formula; system; theory; ¹⁴N isotropic hyperfine coupling constant [MHz]; dipolar hyperfine coupling T of ¹⁴N (A∥ = A_iso + 2T) [MHz]; ¹⁴N quadrupole coupling constant e²qQ/h [MHz]; net spin within the atom's Voronoi cell [electrons]
AlN; nearest-neighbor Sc_Al–Hf_Al pair, charge 0, spin 1/2, about C1 symmetry, nucleus: N with 3 Al at 1.87 to 1.90 Å and 1 Hf at 2.09 Å, 4.88 Å from the atom with the most spin; PBEsol on HSE06 geometries; 9.85; 1.38; -0.83; 0.032